PBEsol gives B19 MoRh in Pmma (remark: not checked against measurements; the lattice has imaginary phonons at 295 K in one or more functionals) a ballistic conductance per unit area across the (001) plane of 0.958 ×10¹⁵ S/m², a ballistic conductance per unit area across the (100) plane of 1.10 ×10¹⁵ S/m², a ballistic conductance per unit area across the (010) plane of 1.27 ×10¹⁵ S/m², a ballistic conductance per unit area across the (110) plane of 1.30 ×10¹⁵ S/m², a ballistic conductance per unit area across the (101) plane of 1.11 ×10¹⁵ S/m² and a ballistic conductance per unit area across the (011) plane of 1.23 ×10¹⁵ S/m².
r2SCAN predicts that an O atom (bonded to 1 In, 1 Ga and 1 Zn; 3.42 Å from the defect) at interstitial H (charge +1; as a hydroxyl; nearest metals Zn at 2.3 Å, Zn at 2.6 Å, Zn at 2.7 Å, In at 2.8 Å and In at 2.8 Å) in amorphous In-Ga-Zn oxide (In:Ga:Zn = 4:2:3) (remark: such values missed their lab check; a learned potential made the glass) has a ¹⁷O quadrupole coupling constant (C_Q) of 5.00 MHz and a quadrupole asymmetry parameter η of 0.72.
scalar-relativistic LDA predicts that an isolated Fe⁰–Ag⁰ atom pair (lowest state found, E(AB) − E(A) − E(B)) (remark: not checked against measurements) has a potential energy of interaction with the atoms 0.7 Å apart of 563.3 eV, a potential energy of interaction with the atoms 0.8 Å apart of 327.6 eV, a potential energy of interaction with the atoms 0.9 Å apart of 199.5 eV, a potential energy of interaction with the atoms 1 Å apart of 125.0 eV, a potential energy of interaction with the atoms 1.1 Å apart of 79.41 eV and a potential energy of interaction with the atoms 1.2 Å apart of 50.16 eV.
r2SCAN gives an O atom (bonded to 2 In and 2 Zn at 1.99 to 2.16 Å) in amorphous InGaZnO4 of low density (5.53 g/cm³) (defect-free, quenched sample 4) (remark: such values missed their lab check; a learned potential made the glass) a ¹⁷O quadrupole coupling constant (C_Q) of -1.84 MHz and a quadrupole asymmetry parameter η of 0.37.